Computed values

## the reaction CH3NC(CH3)NCH2* → CH3NC(CH3)N* + CH2* on Sc/Si-terminated ScSi(010) (axes c < a < b)
optB88-vdW//rev-vdW-DF2 results
remark: not checked against measurements
energy change of the surface reaction, each species adsorbed on its own: -0.08 eV

## H-terminated Ge(001)-(2×1) except at the reaction site, reaction PH2* + H* → PH* + H2(g) (elimination from an adsorbed fragment; the group's H leaves with the other site's H) at the two atoms of one dimer (Ge-PH2 and Ge-H), A = 2.56 nm² per surface cell
RPBE//r2SCAN+rVV10 results
remark: not checked against measurements
energy change of reaction to the separated products at the most favorable site identified: 0.91 eV

## (2×1)-reconstructed Si(100) surface with each dimer atom capped by a single H, etch step (*Si)2(*SiH)SnH + H(g) → (*Si)(*SiH)SnH2 + *Si• (H• breaking the Sn-Si back bond, from the Sn side; Sn in place of the reacting Si atom), simulation cell of 1.18 nm²
r2SCAN+rVV10 results
remark: not checked against measurements
relative energy of the product (separated reactants = 0): -0.83 eV

## bare SnO2 rutile (110), etch step SOCl2(g) → Cl (on 1 Sn) + SOCl (on 1 O and 1 Sn) (SOCl2 breaking its S-Cl bond), simulation cell of 1.29 nm²
HSE06-D3(BJ)//r2SCAN+rVV10 results
remark: not checked against measurements; sensitive to the slab's thickness
relative energy of the product (separated reactants = 0): -2.91 eV

## clean Ti(0001), reaction SiH2Cl2 → SiH2Cl* + Cl* (dissociative adsorption), A = 1.19 nm² per surface cell
RPBE//r2SCAN+rVV10 results
remark: not checked against measurements; its electronic state is in doubt; other bonds change too; r2SCAN+rVV10's magnetism here may be an artefact
product energy referenced to the separated reactants: -4.30 eV

## Si3H8* → SiH3SiH2SiH2* + H* over RuSi(110) in the CsCl structure type, Ru/Si-terminated, carrying 6.2 CO/nm², in-plane cell area 0.97 nm²
rev-vdW-DF2 results
remark: not checked against measurements; it may split as it lands
energy change of the surface reaction, each species adsorbed on its own: -0.37 eV

## decomposition of chemisorbed or physisorbed H2O to surface-bound OH and H on Al/Ru-terminated RuAl(110)
r2SCAN+rVV10//rev-vdW-DF2 results
remark: not checked against measurements; the slab's lower magnetic state isn't used
energy change of the surface reaction, each species adsorbed on its own: -1.00 eV

## splitting of C2H4* into 2 CH2* on the silicon-terminated (210) plane of HfSi (b the shortest axis, a the longest)
RPBE//rev-vdW-DF2 results
remark: not checked against measurements
energy change of the surface reaction, each species adsorbed on its own: -0.01 eV

## reaction Ni(tmeda)Cl2* + Si* → Ni(tmeda)Cl* + SiCl* on Ni/Si-terminated NiSi(010) (axes b < a < c), tmeda: tetramethylethylenediamine
rev-vdW-DF2 results
remark: this method puts whole depositions too far uphill
energy change of the surface reaction, each species adsorbed on its own: -0.73 eV

## *MoCl2 → *MoCl + *Cl on Mo5Si3(110) (Si-terminated)
rev-vdW-DF2 results
remark: this method puts whole depositions too far uphill
energy change of the surface reaction, each species adsorbed on its own: 0.26 eV

## cleavage of adsorbed HCHO to adsorbed CH2 plus adsorbed O on Mo(110) precovered to 1.1 PhMe per nm², in-plane cell area 1.75 nm²
r2SCAN+rVV10//rev-vdW-DF2 results
remark: not checked against measurements
energy change of the surface reaction, each species adsorbed on its own: -1.66 eV

## Ga2O3 in the amorphous state, reaction Ga-O + HCl → Ga-Cl + H-O of one molecule with one Ga-O bond, one bond selected for low ETS, r = 1.84 Å, CN(attacked Ga) = 4 O, CN(leaving O) = 3 Ga, θ(Ga–O–Ga) = 94° and 118° relative to the bond
r2SCAN+rVV10 results
remark: this method missed its lab check on reaction energies; a learned potential made the glass; other bonds change too; the search is unsure in glasses with a metal; the molecule splits at another bond first; the attacked bond doesn't fully break
reaction energy relative to the gas-phase molecule and the pristine glass (negative = exothermic): -0.51 eV

## reaction Al(N(CH3)2)(hfac)* → Al(N(CH3)2)* + hfac* on Al/Cu-terminated η2-CuAl(001) (axes b < c < a), hfac: hexafluoroacetylacetonate
r2SCAN+rVV10//rev-vdW-DF2 results
remark: this method puts whole depositions too far uphill
energy change of the surface reaction, each species adsorbed on its own: 1.10 eV

## a-Si:H with C_H = 10 at.% (simulation cell: H12Si108), reaction Si-Si + HBr → Si-Br + H-Si of one molecule with one Si-Si bond, one scissile bond of 2.33 Å, chosen for a low-energy TS, Si under attack linked to 4 Si, leaving-group Si linked to 4 Si at 89°, 111° and 134° to the scissile bond
PBE0-D3(BJ) on r2SCAN+rVV10 geometries results
remark: the same calculation in r2SCAN+rVV10 missed its lab check on reaction energies; a learned potential made the glass; other bonds change too; some cells of the glass have a lower form; the attacked bond doesn't fully break
reaction energy relative to the gas-phase molecule and the pristine glass (negative = exothermic): -0.50 eV

## decomposition of chemisorbed or physisorbed COOH to surface-bound CO2 and H on Si/Ti-terminated Ti5Si3(0001)
r2SCAN+rVV10//rev-vdW-DF2 results
remark: not checked against measurements; run without spin, with rev-vdW-DF2's change with spin added; the program warned about an electronic state
energy change of the surface reaction, each species adsorbed on its own: -1.76 eV

## reaction Al(N(CH3)2)2(CH3O)* → Al(N(CH3)2)(CH3O)* + N(CH3)2* on Al-terminated D023-ZrAl3(110)
r2SCAN+rVV10//rev-vdW-DF2 results
remark: this method puts whole depositions too far uphill
energy change of the surface reaction, each species adsorbed on its own: 0.06 eV

## CH2CHCH* → CH2CH* + CH* on N/Ti-terminated TiN(100)
r2SCAN+rVV10//rev-vdW-DF2 results
remark: not checked against measurements
energy change of the surface reaction, each species adsorbed on its own: 1.25 eV

## Nb2O5 in the amorphous state, reaction Nb-O + HF → Nb-F + H-O of one molecule with one Nb-O bond, scission of a representative 1.83 Å bond, with 5 O around the attacked niobium and 2 Nb subtending 136° at the leaving oxygen
PBE0-D3(BJ) on r2SCAN+rVV10 geometries results
remark: the same calculation in r2SCAN+rVV10 missed its lab check on reaction energies; a learned potential made the glass; other bonds change too; the search is unsure in glasses with a metal; the attacked bond doesn't fully break
reaction energy relative to the gas-phase molecule and the pristine glass (negative = exothermic): -0.17 eV

## Zr2Al2O7 in the amorphous state, reaction Zr-O + HCl → Zr-Cl + H-O of one molecule with one Zr-O bond, d(Zr–O) = 2.17 Å, site selected for a low-lying TS and product, Zr attacked (7 O neighbours), O leaving (1 Al + 2 Zr, at 99° and 138° to the bond)
rev-vdW-DF2 on r2SCAN+rVV10 geometries results
remark: the same calculation in r2SCAN+rVV10 missed its lab check on reaction energies; a learned potential made the glass; other bonds change too; the search is unsure in glasses with a metal; the molecule falls apart with no barrier; the attacked bond doesn't fully break
reaction energy relative to the gas-phase molecule and the pristine glass (negative = exothermic): 0.01 eV

## Si3H8* + Br* → SiH3SiH2SiH2* + HBr* on Si-terminated Mo3Si(110) with a Br precoverage of 7.4 per nm², in-plane cell area 1.35 nm²
rev-vdW-DF2 results
remark: not checked against measurements; it may split as it lands
energy change of the surface reaction, each species adsorbed on its own: 0.32 eV

## (111)-oriented bixbyite Y2O3 with a clean surface, ligand transfer O* + Hacnac → O-H* + acnac* (acnac = 4-iminopent-2-en-2-olate), which hands acnac to a top Y atom (originally bonded to 5 O), surface area of 1.94 nm² per cell
ωB97M-V//r2SCAN+rVV10 results
remark: not checked against measurements; the ligand ends on another atom
energy of reaction, separated reactants to product: -2.63 eV

## dissociation of adsorbed NH3 into adsorbed NH2 and H on F-precovered Ir(211) (14.6 F atoms per nm²), in-plane cell area 1.09 nm²
optB88-vdW//rev-vdW-DF2 results
remark: not checked against measurements; the layer rearranges into a lower form than its reference; the layer rearranges into a higher form than its reference, and a lower one may exist; the layer has a lower arrangement that the search missed
energy change of the surface reaction, each species adsorbed on its own: 1.88 eV

## O transfer from adsorbed HCHO to the Si/Ti-terminated C54-TiSi2(131) surface (unit cell with a < b < c) to give CH2* and O*
optB88-vdW//rev-vdW-DF2 results
remark: not checked against measurements
energy change of the surface reaction, each species adsorbed on its own: -1.55 eV

## the reaction HCOOH* → HCOO* + H* on Ru(0001) precovered with 3.1 Me-amd per nm², 1.59 nm² cell, Me-amd: N,N'-dimethylacetamidinate
RPBE//rev-vdW-DF2 results
remark: not checked against measurements
energy change of the surface reaction, each species adsorbed on its own: -0.21 eV